Within rigid-ion Morse (force field), TiSi2O6 [C222, No. 21] (P = 6 GPa) is found to have a wavenumber of the lowest-lying optical phonon at the Brillouin zone centre (negative if imaginary) of -128.0 cm^-1.

Within revPBE, Ba3GeSe4 [Pm-3m, No. 221] is found to have an atomic volume of 36 Å3/atom.